Simulation summary

Si, substitutional Zn dopant next to the Cu interstitial, charge +1, spin 1, about C3v symmetry, nucleus: Si with 4 Si at 2.36 to 2.37 Å, 3.79 Å from the atom with the most spin, mean of 6 alike
functional: DD-PBE0 on HSE06 geometries
remark: the ground state is unsure; probably depends on the cell's size; the isotropic part lacks core polarization
isotropic hyperfine constant a(²⁹Si): -3.85 MHz
²⁹Si anisotropic hyperfine parameter b (with A∥ = a + 2b): -2.04 MHz

4H-SiC [P63mc], B on C's site next to F on C's site, 4H polytype, charge +1, spin 1/2, on the quasi-cubic site of C and the quasi-cubic site of C, about C1 symmetry, nucleus: Si with 3 C at 1.89 to 1.90 Å and 1 B at 1.96 Å, 6.32 Å from the atom with the most spin
functional: r²SCAN on HSE06 geometries
remark: this charge is never the stable one; the isotropic part lacks core polarization
isotropic hyperfine constant a(²⁹Si): -26.6 MHz
²⁹Si anisotropic hyperfine parameter b (with A∥ = a + 2b): -1.73 MHz

beta-Si3N4 [No. 176], N-site vacancy, charge 0, spin 1/2, on the N site with 3 Si at a mean 1.73 Å, about Cs symmetry, nucleus: Si with 3 N at 1.73 to 1.74 Å, with the most spin
functional: DD-PBE0 on HSE06 geometries
remark: the isotropic part lacks core polarization
isotropic hyperfine constant a(²⁹Si): -797 MHz
²⁹Si anisotropic hyperfine parameter b (with A∥ = a + 2b): -49.7 MHz

alpha-quartz SiO2 [No. 154], As dopant on a Si site next to the H interstitial, charge +1, spin 1/2, about C1 symmetry, nucleus: Si with 4 O at 1.60 to 1.65 Å, 3.19 Å from the atom with the most spin
functional: PBEsol on HSE06 geometries
remark: this charge is never the stable one; the isotropic part lacks core polarization
isotropic hyperfine constant a(²⁹Si): -17.5 MHz
²⁹Si anisotropic hyperfine parameter b (with A∥ = a + 2b): -1.53 MHz